CaRuIrSi2 (space group I-4m2) / r2SCAN / mean interband ε2 from 800 to 2500 nm: 18
Sr2In2Bi2P (space group C2/m) / r²SCAN+rVV10 / mean interband ε2 from 800 to 2500 nm: 17
Sc5RhIn4 (space group P4/mmm) / r2SCAN / mean interband ε2 from 800 to 2500 nm: 26
Sc2FePdC (space group P4/mmm) / r2SCAN / mean interband ε2 from 800 to 2500 nm: 26
Zr2Ti2GeSi (space group P4mm) / r2SCAN / mean interband ε2 from 800 to 2500 nm: 27
KAgPb2 (space group Cmcm) / r2SCAN / mean interband ε2 from 800 to 2500 nm: 20
BaIn3Ge2 (space group C2/m) / r2SCAN / mean interband ε2 from 800 to 2500 nm: 37
Y4PtSe3 (space group Cmmm) / r2SCAN / mean interband ε2 from 800 to 2500 nm: 19
Pd2Ag2AuIn2 (space group C2/m) / r2SCAN / mean interband ε2 from 800 to 2500 nm: 33
Rh4SbAs3 (space group Pm) / r2SCAN / mean interband ε2 from 800 to 2500 nm: 28
AlB2-type CaGa2 / r2SCAN / mean interband ε2 from 800 to 2500 nm: 11
HfRh2Pd (space group P4/mmm) / r2SCAN / mean interband ε2 from 800 to 2500 nm: 34